First-principles data

hexagonal Ti₂InN(0001) on orthorhombic SrCO₃(001) / r²SCAN+rVV10 (remark: this method failed a lab check: work of separation) / work of separation per unit area: 0.60 J/m^2